DFT results

Pt2Si(112) on a Si3Ge(112) [diamond structure (110)] substrate by r²SCAN+rVV10 -> closest atomic contact across the interface 2.33 angstrom, interface dipole 0.65 eV